DFT results

PBEsol run on monoclinic yttrium oxide, Ta_Y (site 2 of 3), site fraction 1/18 finished: substitution energy E_sub = 4.96 eV
r²SCAN run on Y3NiAlS7 [P63], As substituting for S (site 3 of 3), 1 in 14 finished: substitution energy E_sub = 2.14 eV
r²SCAN run on CaLaCuSe2Te [Cmcm], As substituting for Te, 1 in 6 finished: substitution energy E_sub = 1.37 eV
r²SCAN run on Y4Au3Zn intermetallic [P4/mmm], Mg_Zn, site fraction 1/4 finished: substitution energy E_sub = 0.70 eV
r²SCAN run on Ti5Mo3 intermetallic [Pmm2], Ta_Ti (site 1 of 4), site fraction 1/20 finished: substitution energy E_sub = -0.10 eV
HSE06 run on Ge3Si [Pmc21], Ga substituting for Ge (site 3 of 3), 1 in 24 (remark: doubtful: it includes the strain energy of another functional's geometry) finished: substitution energy E_sub = 0.48 eV
PBEsol run on TiAu2Al intermetallic [Fm-3m], Cu_Au, site fraction 1/16 finished: substitution energy E_sub = 0.40 eV
MACE-MPA-0 (machine-learned potential) run on Cd8SSe3Te4 [P3m1], P_Se (site 2 of 3), site fraction 1/9 finished: substitution energy E_sub = 1.30 eV
optB88-vdW run on Y5Co2Pt intermetallic [Fmmm], Ni_Co, site fraction 1/8 (remark: doubtful: it includes the strain energy of another functional's geometry) finished: substitution energy E_sub = -0.29 eV
HSE06 run on ScPd6Sb (scandium palladium antimonide) [P4/mmm], As_Sb, site fraction 1/4 finished: substitution energy E_sub = 1.12 eV
optB88-vdW run on B1 yttrium nitride, Au_Y, site fraction 1/16 finished: substitution energy E_sub = 6.90 eV
LDA run on body-centered cubic molybdenum, Pd_Mo, site fraction 1/32 (remark: doubtful: it includes the strain energy of another functional's geometry) finished: substitution energy E_sub = 0.75 eV
HSE06 run on D0c Pt3Al, Mn_Al, site fraction 1/8 (remark: doubtful) finished: substitution energy E_sub = 1.41 eV
SevenNet-l3i5 (machine-learned potential) run on NpS2 (neptunium sulfide) [P4/nmm], As_S (8-fold site), site fraction 1/16 finished: substitution energy E_sub = -0.39 eV
PET-MAD-S 1.6 (machine-learned potential) run on Ti10Si7 (titanium silicide) [P-31m], Al_Si (12-fold site), site fraction 1/14 finished: substitution energy E_sub = 1.18 eV
r²SCAN run on A15 Nb3Pt [Pm-3n], Zr substituting for Pt, 1 in 8 finished: substitution energy E_sub = 2.01 eV
HSE06 run on RhCoCu2Al6 intermetallic [P3m1], Hg_Al (next to 6 Al, 1 Co, 1 Cu and 3 Rh), site fraction 1/18 finished: substitution energy E_sub = 1.94 eV
vdW-DF-C09 run on barium magnesium fluoride [Cmc21], Cu_Mg, site fraction 1/4 (remark: doubtful: it includes the strain energy of another functional's geometry) finished: substitution energy E_sub = 6.50 eV
vdW-DF3-opt1 run on AgCu2PS4 [Pmn21], Cd_Ag, site fraction 1/4 (remark: doubtful: it includes the strain energy of another functional's geometry) finished: substitution energy E_sub = 0.45 eV
LAK run on C11b Cr2Al [I4/mmm], Rh substituting for Cr, 1 in 18 (remark: doubtful: it includes the strain energy of another functional's geometry) finished: substitution energy E_sub = -1.43 eV
PBEsol run on Cu2CrGaO4 (copper chromium gallium oxide) [C2/m], Ni_Cu, site fraction 1/8 finished: substitution energy E_sub = 0.67 eV
PBEsol run on MgHfAl2 [P4/mmm], Cu substituting for Mg, 1 in 8 finished: substitution energy E_sub = -0.37 eV
HSE06 run on Ba2ScPd4Sb3 (barium scandium palladium antimonide) [C222], La_Ba, site fraction 1/6 finished: substitution energy E_sub = -0.77 eV
r²SCAN+SOC run on Be2HgZn3Te6 (beryllium mercury zinc telluride) [Cm], S_Te (site 6 of 6), site fraction 1/18 (remark: doubtful: it includes the strain energy of another functional's geometry) finished: substitution energy E_sub = -0.57 eV
HSE06 run on β1-trinickel silicide, vanadium substitutional on Ni, site fraction 1/24 (remark: doubtful: it includes the strain energy of another functional's geometry) finished: substitution energy E_sub = -1.21 eV
PBEsol run on Mg4IrZn intermetallic [I4/mcm], Pt_Ir, site fraction 1/8 finished: substitution energy E_sub = -0.91 eV
MACE-MPA-0 (machine-learned potential) run on r-TiAl2, Nb_Al (next to 8 Al and 4 Ti), site fraction 1/16 finished: substitution energy E_sub = 0.65 eV
N12 run on anti-Ruddlesden–Popper Ca4Bi2O, Se_Bi, site fraction 1/10 (remark: doubtful: it includes the strain energy of another functional's geometry) finished: substitution energy E_sub = -0.78 eV
HSE06+D3(BJ) run on 1T'-tantalum ditelluride, Hf_Ta (site 1 of 2), site fraction 1/9 (remark: doubtful: it includes the strain energy of another functional's geometry) finished: substitution energy E_sub = -0.95 eV
r²SCAN run on MgIn2GeN4 [I-42m], Cu_Mg, site fraction 1/5 finished: substitution energy E_sub = 3.57 eV
r²SCAN run on pentatantalum trisilicide [Fmmm], Sb_Ta (4-fold site), site fraction 1/20 finished: substitution energy E_sub = 5.28 eV
optB88-vdW run on La2Ru3Ni intermetallic [R-3m], Hf_La, site fraction 1/8 (remark: doubtful: it includes the strain energy of another functional's geometry) finished: substitution energy E_sub = 0.04 eV